DFT results

## the reaction Si3H8* → SiH3SiH2SiH2* + H* on Si-terminated NbSi2(10-12) precovered with 9.1 Cl per nm², 1.53 nm² cell
rev-vdW-DF2 results
remark: this method missed its lab check on clean surfaces' barriers; the layer has a lower arrangement that the search missed; the surface itself rearranges; the layer rearranges into a higher form than its reference, and a lower one may exist; the search may have missed a lower arrangement of the layer; may include a further rebuilding of the surface; the barrier may be far too high, as the top wasn't joined to the reactant; getting through the layer probably has a higher barrier; no saddle, as the path falls straight to the products; further bonds break past the saddle
barrier along the proposed path, relative to the gas-phase reactant: 0.17 eV

## reaction RuCl2(CO)3* → RuCl(CO)3* + Cl* on Al-terminated RuAl(100) precovered with 1.9 CH3CH(CH2)CH3 per nm², in-plane cell area 1.07 nm²
rev-vdW-DF2 results
remark: this method missed its lab check on clean surfaces' barriers; no saddle was found on the path
barrier along the proposed path, relative to the gas-phase reactant: -4.38 eV

## the reaction N2H4* → 2 NH2* on Mo(321) precovered with 1.2 C6H6 per nm², 1.67 nm² cell
r2SCAN+rVV10//rev-vdW-DF2 results
remark: the same calculation in rev-vdW-DF2 missed its lab check on clean surfaces' barriers; any barrier to entering the layer is left out; no saddle was found on the path
barrier along the proposed path, relative to the gas-phase reactant: -1.79 eV

## H transfer to the surface (SiH3CH3* → SiH2CH3* + H*) on the Si-terminated TaSi2(10-12) slab with a preadsorbed I layer of 6.5 atoms nm⁻², in-plane cell area 1.53 nm²
optB88-vdW//rev-vdW-DF2 results
remark: the same calculation in rev-vdW-DF2 missed its lab check on clean surfaces' barriers; the barrier may be far too high, as the path may not begin at the reactant's lowest pose; the surface itself rearranges; the layer rearranges into a higher form than its reference, and a lower one may exist; the search may have missed a lower arrangement of the layer; the barrier may be far too high, as the top wasn't joined to the reactant; getting through the layer probably has a higher barrier; no saddle, as the path falls straight to the products
barrier along the proposed path, relative to the gas-phase reactant: 1.16 eV